First-principles data

SiO2 on Si0.75Ge0.25(001) biaxially strained to the Si lattice constant, Si atom (bonded to 4 Si at 2.35 to 2.37 Å; 2.4 Å from the defect's centre; 2.0 Å into the Si0.75Ge0.25 from the interface) at a Si vacancy (charge -1; spin moment 1 μB; 3.4 Å into the Si0.75Ge0.25 from the interface) in a stack | PBEsol ΔSCF on HSE06 geometries (remark: atoms' shifts narrowly missed their lab check; one small model of the interface; the alloy is an ordered stand-in; atoms move off their sites; a bond of the stack has broken; the defect has rebonded away from its first site; the frozen core made Si's shifts 12% too large in test molecules) | Si 2p core-level shift in the initial-state approximation, with respect to the same atom in the absence of the defect -0.43 eV | core-hole screening contribution to the Si 2p shift with respect to the same atom in the absence of the defect 0.00 eV